MgIn2F4(100) slab in C2/c, #15, top layer In, then F by r2SCAN → outer atoms move out from slab middle (In) 0.19 Å
CuPdOSe(110) slab in P4/nmm, #129, top layer half a layer of Pd, then CuOSe by r2SCAN → outer atoms move out from slab middle (Pd) -0.83 Å
Cu2NiF5(100) slab in Cmcm, #63, top layer Cu2NiF5, then Cu2NiF5 by r2SCAN → outer atoms move out from slab middle (Cu) 0.02 Å, outer atoms move out from slab middle (Ni) -0.06 Å
Sr2ZnRuO6(001) slab in C2/m, #12, top layer half a layer of Zn, then O by r2SCAN → outer atoms move out from slab middle (Zn) -0.58 Å
ErHCl(0001) slab in R-3m, #166, top layer Cl, then Er by r2SCAN+rVV10 → outer atoms move out from slab middle (Cl) 0.01 Å
YMg2Co(001) slab in P-1, #2, top layer Mg, then Mg and Y by r2SCAN → outer atoms move out from slab middle (Mg) -0.03 Å
Au2Sb3Xe2F19(01-1) slab in P-1, #2, top layer half a layer of F, then F, half a layer of F and Sb by r2SCAN+rVV10 → outer atoms move out from slab middle (F) -0.03 Å
hexagonal perovskite Ba3MgSb2O9(10-10) slab, top layer Ba2O2 (out of Ba2Sb2O2), then 2 O, 2 Sb (out of Ba2Sb2O2) and 4 O by r2SCAN → outer atoms move out from slab middle (O) 0.02 Å, outer atoms move out from slab middle (Ba) -0.21 Å
Ag2PtF6(10-11) slab in R-3, #148, top layer F, then Ag by r2SCAN+rVV10 → outer atoms move out from slab middle (F) -0.13 Å
RbLiF2(010) slab in C2/c, #15, top layer 2 Li, then F by r2SCAN → outer atoms move out from slab middle (Li) -0.20 Å
LuCu2(101) slab in Imma, #74, top layer 2 Cu, then Lu by r2SCAN → outer atoms move out from slab middle (Cu) -0.08 Å
Ga2Ti7O6(100) slab in C2/m, #12, top layer O, then Ti by r2SCAN → outer atoms move out from slab middle (O) -0.11 Å
Mg4Pt3Au(001) slab in P4/mmm, #123, top layer half a layer of Au, then Mg by r2SCAN → outer atoms move out from slab middle (Au) -0.15 Å
BeGeSb2(110) slab in I-42d, #122, top layer Sb, then BeGe by r2SCAN+rVV10 → outer atoms move out from slab middle (Sb) 0.11 Å
Sc3P2 in Pnma, (100) surface, ending in Sc over P and Sc by r2SCAN → outer atoms move out from slab middle (Sc) -0.10 Å
SbOCl(001) slab in P2_1/c, #14, top layer SbO, then Cl by r2SCAN → outer atoms move out from slab middle (Sb) 0.07 Å, outer atoms move out from slab middle (O) 0.12 Å